Simulation summary

compound	space group	case	method	remark	substitution energy [eV]
Al3PAsSb	No. 20	gallium dopant on an aluminum site (Ga_{Al}) (next to 2 P and 2 Sb), 1 of 12 replaced	HSE06	doubtful: it includes the strain energy of another functional's geometry	0.27
Cs2RbNbOF5	No. 107	indium dopant on a niobium site (In_{Nb}), 1 of 4 replaced	r2SCAN+SOC	doubtful: a missing or small moment may come from starting with too little spin, or none	1.13
Ta5WCN5	No. 6	fluorine dopant on a nitrogen site (F_{N}) (site 1 of 5), 1 of 10 replaced	r2SCAN	-	1.66
Pd5AuAs	No. 123	indium dopant on a palladium site (In_{Pd}) (11-fold site), 1 of 20 replaced	r2SCAN	-	-0.20
Al2PSb	No. 122	selenium dopant on an antimony site (Se_{Sb}), 1 of 10 replaced	WC	doubtful: it includes the strain energy of another functional's geometry	-0.41
CuTa2O6	No. 44	titanium dopant on a tantalum site (Ti_{Ta}), 1 of 8 replaced	r2SCAN	-	1.68
AuAg2	No. 139	platinum dopant on a silver site (Pt_{Ag}), 1 of 18 replaced	r2SCAN+SOC	doubtful	-0.06
Ba3BiO	No. 166	antimony dopant on a bismuth site (Sb_{Bi}), 1 of 7 replaced	r2SCAN	-	-0.28
CdI2-type HfTe2	-	iron dopant on a hafnium site (Fe_{Hf}), 1 of 9 replaced	mBEEF	doubtful: it includes the strain energy of another functional's geometry	3.17
HfTa2TiSe8	-	bromine dopant on a selenium site (Br_{Se}) (site 1 of 8) in a sheet, 1 of 32 replaced	HSE06	doubtful: it includes the strain energy of another functional's geometry	-0.77
wurtzite MgSe	P63mc	Ca substituting for Mg, 1 in 18	MACE-MPA-0 (machine-learned potential)	-	-0.92
Ti2ZnN MAX phase	-	palladium dopant on a zinc site (Pd_{Zn}), 1 of 8 replaced	optB88-vdW	doubtful: it includes the strain energy of another functional's geometry	-0.30
B4PAsSb2	No. 25	nitrogen dopant on an arsenic site (N_{As}), 1 of 8 replaced	PBEsol	-	1.54
Co3Si	No. 194	tungsten dopant on a silicon site (W_{Si}), 1 of 6 replaced	r2SCAN+rVV10	-	1.41
CaLa2SnN	No. 10	phosphorus dopant on a nitrogen site (P_{N}), 1 of 6 replaced	LDA	doubtful: it includes the strain energy of another functional's geometry	1.99
YRuRh2C	Cmmm	Co substituting for Rh, 1 in 12	PBEsol	-	0.57
LaCuO3	R-3c	Mo substituting for Cu, 1 in 8	r2SCAN+SOC	doubtful	-5.97
TiPt2S5Se	No. 156	arsenic dopant on a selenium site (As_{Se}), 1 of 4 replaced	BEEF-vdW	doubtful: it relaxed to a cell whose proportions differ from the given one's by over 8%	1.65
Hf3ZrCo2	No. 26	rhodium dopant on a cobalt site (Rh_{Co}) (next to 5 Hf and 2 Zr), 1 of 8 replaced	HSE06	doubtful: it includes the strain energy of another functional's geometry	-1.86
Ti3AlC2 MAX phase	-	lithium dopant on an aluminum site (Li_{Al}), 1 of 8 replaced	PBEsol	-	1.72
CoAlGe	No. 129	tin dopant on a germanium site (Sn_{Ge}), 1 of 8 replaced	SevenNet-0 (machine-learned potential)	-	0.35
GeC	No. 156	phosphorus dopant on a carbon site (P_{C}) (site 4 of 5), 1 of 15 replaced	MACE-MPA-0+D3(BJ) (machine-learned potential)	-	0.26
Ca4LaY3Te8	R-3m	S substituting for Te (next to 3 Ca, 1 La and 2 Y), 1 in 16	BEEF-vdW	doubtful: it includes the strain energy of another functional's geometry	-1.00
Ti2FePt2CuAl2	No. 115	silver dopant on a copper site (Ag_{Cu}), 1 of 4 replaced	BEEF-vdW	doubtful: it includes the strain energy of another functional's geometry	0.71